DFT results

## neutral Y atom interacting with a neutral Cs atom in vacuum, lowest state found, referenced to the free atoms
scalar-relativistic MP2 results
remark: not checked against measurements; less sure, as one determinant describes the pair poorly
V(r = 2.4 Å): 2.608 eV
V(r = 2.6 Å): 1.486 eV
V(r = 2.8 Å): 0.900 eV

## an isolated pair of neutral Mn and Re atoms, lowest electronic state found, relative to the separate atoms
scalar-relativistic PBE0 results
remark: not checked against measurements; lacks spin-orbit coupling, which matters here
V(r = 1.6 Å): 4.166 eV
V(r = 1.8 Å): 1.652 eV
V(r = 2 Å): 0.432 eV
V(r = 2.2 Å): -0.196 eV

## neutral Ar atom interacting with a neutral Se atom in vacuum, lowest state found, referenced to the free atoms
scalar-relativistic ωB97M-V results
remark: not checked against measurements
V(r = 1.8 Å): 4.239 eV
V(r = 2 Å): 2.172 eV
V(r = 2.2 Å): 1.391 eV
V(r = 2.4 Å): 1.087 eV
V(r = 2.6 Å): 0.533 eV
V(r = 2.8 Å): 0.244 eV

## neutral Si atom interacting with a neutral Sr atom in vacuum, lowest state found, referenced to the free atoms
scalar-relativistic LDA results
remark: not checked against measurements
V(r = 0.5 Å): 1083.2 eV
V(r = 0.6 Å): 608.4 eV
V(r = 0.7 Å): 369.1 eV
V(r = 0.8 Å): 240.7 eV
V(r = 0.9 Å): 163.7 eV
V(r = 1 Å): 112.2 eV

## an isolated pair of neutral Ca and Rh atoms, lowest electronic state found, relative to the separate atoms
scalar-relativistic CCSD(T) results
remark: not checked against measurements
V(r = 0.3 Å): 6277.9 eV
V(r = 0.35 Å): 4251.3 eV
V(r = 0.4 Å): 2959.5 eV
V(r = 0.45 Å): 2131.3 eV
V(r = 0.5 Å): 1573.5 eV
V(r = 0.6 Å): 907.2 eV

## an isolated pair of neutral S and Hg atoms, lowest electronic state found, relative to the separate atoms
scalar-relativistic PBE0 results
remark: not checked against measurements
V(r = 0.3 Å): 7517.5 eV
V(r = 0.35 Å): 5065.2 eV
V(r = 0.4 Å): 3523.7 eV
V(r = 0.45 Å): 2502.6 eV
V(r = 0.5 Å): 1817.1 eV
V(r = 0.6 Å): 1023.5 eV

## neutral Li atom interacting with a neutral Ba atom in vacuum, lowest state found, referenced to the free atoms
scalar-relativistic r2SCAN results
remark: not checked against measurements
V(r = 1.4 Å): 11.79 eV
V(r = 1.5 Å): 8.294 eV
V(r = 1.6 Å): 5.843 eV
V(r = 1.8 Å): 2.952 eV
V(r = 2 Å): 1.543 eV
V(r = 2.2 Å): 0.823 eV

## neutral Kr atom interacting with a neutral Ag atom in vacuum, lowest state found, referenced to the free atoms
scalar-relativistic ωB97M-V results
remark: not checked against measurements
V(r = 2.2 Å): 1.488 eV
V(r = 2.4 Å): 0.705 eV
V(r = 2.6 Å): 0.335 eV
V(r = 2.8 Å): 0.153 eV
V(r = 3 Å): 0.062 eV

## neutral Al atom interacting with a neutral Cr atom in vacuum, lowest state found, referenced to the free atoms
scalar-relativistic PBE0 results
remark: not checked against measurements
V(r = 1 Å): 64.76 eV
V(r = 1.1 Å): 40.88 eV
V(r = 1.2 Å): 26.56 eV
V(r = 1.3 Å): 17.66 eV
V(r = 1.4 Å): 11.92 eV
V(r = 1.5 Å): 8.158 eV

## neutral Rh atom interacting with a neutral Ir atom in vacuum, lowest state found, referenced to the free atoms
scalar-relativistic PBE0 results
remark: not checked against measurements
V(r = 0.4 Å): 7800.3 eV
V(r = 0.45 Å): 5402.6 eV
V(r = 0.5 Å): 3832.5 eV
V(r = 0.6 Å): 2080.0 eV
V(r = 0.7 Å): 1192.7 eV
V(r = 0.8 Å): 692.8 eV

## neutral Ne atom interacting with a neutral Sr atom in vacuum, lowest state found, referenced to the free atoms
scalar-relativistic MP2 results
remark: not checked against measurements
V(r = 0.2 Å): 7321.8 eV
V(r = 0.25 Å): 4612.2 eV
V(r = 0.3 Å): 3024.4 eV
V(r = 0.35 Å): 2060.8 eV
V(r = 0.4 Å): 1458.0 eV
V(r = 0.45 Å): 1067.9 eV

## neutral Ge atom interacting with a neutral Lu atom in vacuum, lowest state found, referenced to the free atoms
scalar-relativistic r2SCAN results
remark: not checked against measurements
V(r = 2.4 Å): -2.257 eV

## neutral Ar atom interacting with a neutral W atom in vacuum, lowest state found, referenced to the free atoms
scalar-relativistic PBE0 results
remark: not checked against measurements
V(r = 0.7 Å): 586.6 eV
V(r = 0.8 Å): 357.8 eV
V(r = 0.9 Å): 222.4 eV

## an isolated pair of neutral Mo and Pb atoms, lowest electronic state found, relative to the separate atoms
scalar-relativistic LDA results
remark: not checked against measurements
V(r = 0.4 Å): 7827.9 eV
V(r = 0.45 Å): 5467.8 eV
V(r = 0.5 Å): 3920.6 eV
V(r = 0.6 Å): 2165.5 eV
V(r = 0.7 Å): 1262.1 eV
V(r = 0.8 Å): 749.1 eV

## neutral Cr atom interacting with a neutral Fe atom in vacuum, lowest state found, referenced to the free atoms
scalar-relativistic CCSD(T) results
remark: not checked against measurements
V(r = 2 Å): 0.057 eV

## an isolated pair of neutral H and Li atoms, lowest electronic state found, relative to the separate atoms
scalar-relativistic LDA results
remark: not checked against measurements
V(r = 0.05 Å): 692.8 eV
V(r = 0.07 Å): 452.4 eV
V(r = 0.1 Å): 277.7 eV
V(r = 0.125 Å): 200.1 eV
V(r = 0.15 Å): 151.1 eV
V(r = 0.2 Å): 94.79 eV